1. Cu4MgSb in F-43m, No. 216: r²SCAN interband ε_2 at 0.5 eV 18, interband ε_2 at 0.75 eV 17, interband ε_2 at 1 eV 47, interband ε_2 at 1.25 eV 82, interband ε_2 at 1.5 eV 36, interband ε_2 at 2 eV 21
2. Al3Ga4Sr2Zn in P-4m2, No. 115: r²SCAN interband ε_2 at 3 eV 22, interband ε_2 at 5 eV 4.7
3. BCSc in P63/mmc, No. 194: r²SCAN interband ε_2 at 3 eV 13, interband ε_2 at 5 eV 5.0
4. Zr2AuZn in Amm2: r²SCAN interband ε_2 at 0.5 eV 64, interband ε_2 at 0.75 eV 53, interband ε_2 at 1 eV 35, interband ε_2 at 1.25 eV 23, interband ε_2 at 1.5 eV 22, interband ε_2 at 2 eV 14
5. AlHf2Mn3 in P63/mmc, No. 194: r²SCAN interband ε_2 at 0.5 eV 58, interband ε_2 at 0.75 eV 47, interband ε_2 at 1 eV 40, interband ε_2 at 1.25 eV 33, interband ε_2 at 1.5 eV 28, interband ε_2 at 2 eV 23
6. Al4RhRu3 in I4/mmm, No. 139: r²SCAN interband ε_2 at 3 eV 11, interband ε_2 at 5 eV 5.4
7. AlIrPdTi in I-4m2, No. 119: r²SCAN interband ε_2 at 3 eV 22, interband ε_2 at 5 eV 10
8. SSbSc4Se2 in P2/m, No. 10: r²SCAN interband ε_2 at 0.5 eV 33, interband ε_2 at 0.75 eV 9.7, interband ε_2 at 1 eV 22, interband ε_2 at 1.25 eV 13, interband ε_2 at 1.5 eV 8.6, interband ε_2 at 2 eV 6.4
9. GeMn3Ta2 in P63/mmc, No. 194: r²SCAN interband ε_2 at 0.5 eV 72, interband ε_2 at 0.75 eV 58, interband ε_2 at 1 eV 52, interband ε_2 at 1.25 eV 54, interband ε_2 at 1.5 eV 31, interband ε_2 at 2 eV 25
10. tau-B6Hf2Ni21: r²SCAN interband ε_2 at 3 eV 13, interband ε_2 at 5 eV 9.2
11. Ba4Pd3In in Pmm2: r²SCAN interband ε_2 at 3 eV 10, interband ε_2 at 5 eV 3.2
12. AgPdTa3 in I4mm, No. 107: r²SCAN interband ε_2 at 0.5 eV 78, interband ε_2 at 0.75 eV 43, interband ε_2 at 1 eV 31, interband ε_2 at 1.25 eV 29, interband ε_2 at 1.5 eV 20, interband ε_2 at 2 eV 24